Simulation summary

When ordered GeSe₀.₅Te₀.₅ (No. 166) is calculated with DFT-PBE, the unit cell dimension a is 4.132 Å, the c is 20.18 Å, the density is 5.873 g/cm^3, the ⟨d_NN⟩ is 2.889 Å, the smallest first-neighbour distance of tellurium is 2.983 Å and the longest Te–neighbour distance in the first coordination sphere is 2.983 Å.